{"compound": "O vacancy near the interface of nitrided SiO2 on 4H-SiC(11-20)", "system": "site in the amorphous SiO2 film, 4.6 Å off interface 1, CN = 2 (Si)", "method": "HISS", "remark": "one site in one model; one charge is only metastable; the same calculation in HSE06 missed its lab check", "position of the +1/0 charge transition level relative to the valence-band maximum of 4H-SiC [eV]": -0.91}